| formula | case | theory | remark | result |
|---|---|---|---|---|
| P-4m2 phase of Si3Ge with bismuth substituted for 3.12% of its germanium atoms (3.8×10²⁰ dopants per cm³) | ordered alloy, periodic array of neutral dopants, at the undoped r2SCAN lattice, no spin-orbit coupling | LAK on r²SCAN geometries | the same calculation in HSE06 missed its lab check | optical effective mass (undoped host with as many electrons in rigid bands) 0.440 m_e; unscreened plasma energy (undoped host with as many electrons in rigid bands) 1.09 eV |
| 3C polytype of SiC (F-43m) with selenium substituting for 3.12% of the silicon at a dopant density of 1.5×10²¹ cm⁻³ | periodic array of neutral dopants, at the undoped r2SCAN lattice, site symmetry -43m, no spin-orbit coupling | TASK on r²SCAN geometries | the same calculation in HSE06 missed its lab check; another form is close in energy, and other methods may prefer it | optical effective mass (undoped host with as many electrons in rigid bands) 0.385 m_e; unscreened plasma energy (undoped host with as many electrons in rigid bands) 3.29 eV |
| P-4m2 phase of Si3Ge with indium substituted for 3.12% of its germanium atoms (3.8×10²⁰ dopants per cm³) | ordered alloy, periodic array of neutral dopants, at the undoped r2SCAN lattice, no spin-orbit coupling | TASK on r²SCAN geometries | the same calculation in HSE06 missed its lab check | optical effective mass (undoped host with as many holes in rigid bands) 0.295 m_e; unscreened plasma energy (undoped host with as many holes in rigid bands) 1.33 eV |